DFT results

Hf3Mo2Se9Te (space group P3m1)
functional: rVV10
volume per atom: 24.4 Å³ per atom

Zn$_3$Lu$_2$Si (space group Fmmm, orthorhombic)
functional: HSE06
volume per atom: 18.8 Å³ per atom